F3Na3O3W (R3), +2.4% uniaxial strain along [0001], other dimensions held by LDA => energy relative to the unstrained cell 1.251 meV/atom, uniaxial stress, positive in tension 1.780 GPa
Ge3Hf3N8 (R-3m), +3% biaxial strain in the (11-20) plane by SevenNet-0 (machine-learned potential) => energy relative to the unstrained cell 23.59 meV/atom, mean in-plane stress, positive in tension 10.45 GPa
ordered Hg0.25Zn0.75Se0.5Te0.5 (P3m1), +1.5% uniaxial strain along [11-20] by BLYP => energy relative to the unstrained cell 0.772 meV/atom, uniaxial stress, positive in tension 0.622 GPa
Ir2Ni (P-3m1), -2% uniaxial strain along [11-20] by MACE-MPA-0 (machine-learned potential) => energy relative to the unstrained cell 8.415 meV/atom, uniaxial stress, positive in tension -10.26 GPa
wurtzite zinc telluride (P6_3mc), +2.4% shear strain between [11-20] and [0001] by Stillinger-Weber (force field) => energy relative to the unstrained cell 0.946 meV/atom, shear stress 0.447 GPa
ZnCd2Se3 (P3m1), -3% uniaxial strain along [0001], other dimensions held by PBEsol+U => energy relative to the unstrained cell 7.250 meV/atom, uniaxial stress, positive in tension -2.959 GPa
OTi6 (P-31m), -1% biaxial strain in the (11-20) plane by GFN1-xTB (tight binding) => energy relative to the unstrained cell 1.542 meV/atom, mean in-plane stress, positive in tension -2.451 GPa
indium oxide (R-3), +2.25% shear strain between [11-20] and [1-100] by LDA => energy relative to the unstrained cell 1.599 meV/atom, shear stress 1.706 GPa
barium zincate (Cmcm), -1.5% biaxial strain in the (001) plane by PBEsol => energy relative to the unstrained cell 5.650 meV/atom, mean in-plane stress, positive in tension -3.689 GPa
ordered Si0.25Ge0.75O2 (P-4), +2.4% biaxial strain in the (001) plane by MACE-MPA-0 (machine-learned potential) => energy relative to the unstrained cell 2.414 meV/atom, mean in-plane stress, positive in tension 0.978 GPa
rocksalt zirconium carbide, +2% uniaxial strain along [111] by CHGNet 0.3.0 (machine-learned potential) => energy relative to the unstrained cell 3.707 meV/atom, uniaxial stress, positive in tension 4.212 GPa
Ba2ZnF6 (P-3m1), +0.75% uniaxial strain along [0001] by SevenNet-0 (machine-learned potential) => energy relative to the unstrained cell 0.181 meV/atom, uniaxial stress, positive in tension 0.508 GPa